surface reaction Ti(NH3)Cl2(ads) → Ti(HCl)(NH2)Cl(ads) on TiN(100) with N/Ti termination by r²SCAN+rVV10//rev-vdW-DF2 (remark: this method puts whole depositions too far uphill) => reaction energy (each species adsorbed separately) 1.60 eV
Si2N2O (Cmc21), Cu on Si's site, charge -2, spin 1/2, about C1 symmetry, nucleus: N with 2 Si at 1.65 Å and 1 Cu at 1.89 Å, 1.89 Å from the atom with the most spin by DFT-HSE06 => net p spin on the atom (in its PAW sphere) 0.043 electrons
the reaction SiN(C(CH3)(NCH3))(CH3)* → Me-amd* + Si* on Si-terminated CoSi2(111), Me-amd: N,N'-dimethylacetamidinate by harmonic transition-state theory on RPBE//rev-vdW-DF2 => log10 of the forward rate constant in s⁻¹ (200 °C) -4.9, log10 of the forward rate constant in s⁻¹ (300 °C) -1.5, log10 of the forward rate constant in s⁻¹ (400 °C) 0.8, log10 of the backward rate constant in s⁻¹ (300 °C, per site at unit coverages) 4.8
[ScCl(H2O)7]²⁺ in aqueous solution, square antiprism, S = 0 by B3LYP-D4/C-PCM with 12 explicit outer waters => mean bond length from Sc to Cl 2.711 Å, mean bond length from Sc to water 2.253 Å, number of hydrogen bonds donated to the outer waters 9, number of hydrogen bonds accepted from the outer waters 2
F2 adsorbed on monolayer MoS2 (freestanding), molecularly adsorbed at 0.72 per nm² by r²SCAN+rVV10 (remark: at best metastable, as a reacted form is lower in r2SCAN+rVV10) => shortest nonbonded distance from adsorbate F to surface S 3.33 Å, largest change in F-F bond length on adsorption 0.004 Å
amorphous SiO2 after drying, with 1.4 free OH/nm² and exposed, strained Si centers, O atom (bonded to H and C) of intact adsorbed HCOOH, coverage 0.69 × 10¹⁴ cm⁻² by r²SCAN ΔSCF on r²SCAN+rVV10 geometries (remark: not checked against measurements; one small patch, and a learned potential made the glass; the surface is metastable, as it has a lower form; at best metastable, as a reacted form is lower) => initial-state part of the O 1s shift (relative to O bonded to H and C in gaseous HCOOH) 2.77 eV
β-Si3N4(0001) surface with OH and NH densities of 6.0 and 6.0 nm⁻², respectively, reaction Ru(cymene)(chd) → Ru(cymene)* + chd (Ru(cymene)(chd) = (1,3-cyclohexadiene)(p-cymene)ruthenium), in-plane cell area 1.50 nm² by rev-vdW-DF2//r²SCAN+rVV10 (remark: not checked against measurements; the slab has a lower form) => reaction energy (from the separated reactants to the separated products) 2.60 eV
O vacancy–H complex near the amorphous Al2O3/bixbyite In2O3(001) interface, 1.2 Å into the a-Al2O3 from interface 1 by DFT-r2SCAN (remark: one site in one model; one charge is only metastable; the passivant doesn't stay bonded at the defect; includes a wider rearrangement of the stack; its depth differs with its charge; the same calculation in HSE06 missed its lab check) => transition level above valence band of bixbyite In2O3 (+3/+1) 2.18 eV